HSEsol predicts that a free-standing 2D crystal of LaHBr2 in P6_3/mmc, No. 194 (3-layer-thick film) has an ionization potential (IP) of 7.8 eV.
optB88-vdW gives the (100) surface of BaSO4 in Pnma (13.3 Å film) an ionization potential (IP) of 5.0 eV.
HISS+SOC predicts that a free-standing 2D crystal of ZrS2I2 in C2/m, No. 12 (1 monolayer) has an ionization potential (IP) of 6.9 eV.
SCAN+rVV10 predicts that the (11-20) facet of ZnIn4P4S in R3m, No. 160 (thickness t = 6.2 Å) has an ionization potential (IP) of 5.5 eV.
DFT-HSE06 predicts that the (11-20) facet of SnGe3S2Se2 in R3m, No. 160 (thickness t = 5.9 Å) has an ionization potential (IP) of 4.8 eV.
DFT-PBEsol gives the (100) facet of RbLi2F3 in I4/mmm, No. 139 (thickness t = 5.8 Å) an ionization potential (IP) of 6.8 eV.
DFT-HSE06 predicts that the (001) surface of BaCaPb in P4/nmm (8.4 Å film) has an ionization potential (IP) of 2.2 eV.
vdW-DF-C09 gives a free-standing 2D crystal of GaAlSe3 in C2/m, No. 12 (2-layer-thick film) an ionization potential (IP) of 6.0 eV.